First-principles data

pristine Mo(110), recoil ejection of Mo from the surface, single trajectory, 8.041 eV recoil of the topmost Mo atom along the outward surface normal, 10 Mo–Mo bonds to the substrate, cell area 0.84 nm², T = 0 K / r²SCAN molecular dynamics / force pulling the Mo back (at 138.38 fs) 0.91 eV/Å / force pulling the Mo back (at 174.38 fs) 0.48 eV/Å / force pulling the Mo back (at 216.38 fs) 0.24 eV/Å